DFT results

Compound, Space group, Case, Functional, Result
krypton, Fm-3m, -, rVV10, volume 42.3 Å³/atom
NaC12, -, two-dimensional structure, r2SCAN, energy of formation -0.09 eV/atom
TaAg2LiSe4, P-42m, -, MS-B86bl, computed band gap 1.57 eV
Ba3GeSe4, P4/mmm, -, HSE06, energy of formation -1.65 eV/atom